a free-standing (101) film of 6 cation layers cut from rutile (P42/mnm) TiO2, 2×1 cell, with 1 NH3 taken up on each face per 50 Å² cell
functional: r²SCAN+rVV10
remark: not checked against measurements; these methods wrongly put other TiO2 phases below rutile
energy relative to the bulk rutile (P42/mnm) phase and free NH3 at 0 K: 253.4 meV per cation